First-principles data

r2SCAN+rVV10 run on PH3 on clean tetragonal SrTiO3(001) with an outermost SrO layer, molecular adsorption, coverage 0.83 nm⁻² (remark: the real surface's reconstruction is left out) finished: d_min(P_ads-Sr_surf) = 3.31 Å, largest P-H bond length change upon adsorption = 0.011 Å